Calculated properties

Formula & Case & Method & Remark & Excess energy per atom relative to the bulk metal [eV] & Average binding energy per atom of the supported cluster, free-atom reference (positive = bound) [eV] & Fragmentation energy into adsorbed clusters of 4 and 2 atoms [eV] & Fragmentation energy into adsorbed clusters of 3 and 3 atoms [eV] \\
\hline
Cu 6-atom cluster on dimerized Si(100)-(2×1) carrying a single H on every dimer atom & best structure from the search, no reaction with the substrate & PBEsol & the same calculation in r2SCAN+rVV10 missed its lab check; rests on an intact structure that is metastable against reacting with the surface; the flat form isn't level & 1.05 & 3.02 & 1.08 & 1.22 \\